Task: estimate the BEEF-vdW result for hexagonal MnCrB4 (space group P6/mmm) (2/2 SL) (remark: doubtful).
Answer: heat of formation -0.3 eV atom⁻¹